Computed values

monoclinic In2GaAlO6 (Cm), biaxial ε∥ = +2%, (001) plane by GGA-PBE (remark: doubtful) => reciprocal of the direction-averaged inverse hole effective mass 2.169 m_0
monoclinic HfZrSe4 (P21/m), uniaxial strain ∥ [100]: -3%, transverse dimensions constant by GLLB-SC => reciprocal of the direction-averaged inverse hole effective mass 0.344 m_0
rhombohedral Li8PbO6 (octalithium plumbate) (R-3), biaxial ε∥ = -2%, (11-20) plane by GGA-PBEsol (remark: doubtful) => reciprocal of the direction-averaged inverse hole effective mass 1.415 m_0
monoclinic Mg3Cd3Zn2S8 (C2/m) by GLLB-SC => reciprocal of the direction-averaged inverse hole effective mass 0.606 m_0
trigonal Al2CS (P3m1), biaxial ε∥ = -0.8%, (11-20) plane by PBEsol+D3 => reciprocal of the direction-averaged inverse hole effective mass 0.527 m_0, strain energy Es 1.375 meV per atom, mean biaxial stress (tension positive) -1.833 GPa
orthorhombic InTaO4 (indium tantalate) (Cmmm), lattice fixed to that of InVO4 by GGA-PBE => reciprocal of the direction-averaged inverse hole effective mass 1.820 m_0
orthorhombic ZnSn3O4 (Pmm2) by GGA-PBEsol => reciprocal of the direction-averaged inverse hole effective mass 0.564 m_0
pyrochlore lanthanum dititanate by DFT-LDA => reciprocal of the direction-averaged inverse hole effective mass 0.644 m_0